Computed values

We ran r2SCAN+rVV10 on the (010) surface of monoclinic Cu2SiS3 and found that its γ_surf is 0.67 J m⁻². When Mo2NbO6 (P4_2nm) is calculated with r2SCAN+U, the free energy of adsorption ΔG_ads of OH is -0.14 eV, the OER overpotential is 0.93 V, the reaction free energy of the OH* → O* step is 0.89 eV and the absolute deviation of ΔG_O − ΔG_OH from 1.6 eV is 0.71 eV. When Cd6Sr11Sb12 (C2/m) is calculated with the study of doping limits (r2SCAN, against HSE06's band edges), the n-type pinning energy below the CBM is 0.153 eV and the p-type dopability limit above the valence band edge is -0.14 eV. We ran DFT-PBEsol on CrMoC (P2_1/c) and found that its V/N is 10.9 A^3/atom. We ran DFT-r2SCAN on the (10-12) surface of Ti2Ge (P6_3/mmc) and found that its E_vac − E_F is 4.05 eV. We ran RPA, on RPBE's structures on the (010) surface of Al2Mo (Cmcm) (sites: 1) and found that its RPA adsorption energy of OH is -0.36 eV. We ran DFT-r2SCAN on the (001) surface of ordered UGe1.5Si1.5 (Pmmm) and found that its γ_surf is 1.36 J m⁻². When Cs2PSe5 (P-1) is calculated with r2SCAN+rVV10, the net magnetic moment μ is 0.00 μ_B/atom. We ran the study of doping limits (r2SCAN, against HSE06's band edges) on MoZnSr2O6 (I4/m) and found that its n-type pinning energy below the CBM is -0.23 eV, its p-type dopability limit above the valence band edge is 1.82 eV and its lower of the n-type and p-type doping limits is -0.23 eV. When Ga27As26N (P1) is calculated with DFT-r2SCAN, the V/N is 22.2 A^3/atom. We ran DFT-HSE06 on NiGe53 (F-43m) and found that its theoretical bandgap is 0.00 eV. We ran r2SCAN+rVV10 on In27AsP26 (F-43m) and found that its ρ is 4.79 g/cm^3, its energy relative to the most stable decomposition products is 1 meV per atom and its cohesive energy is 3.44 eV/atom.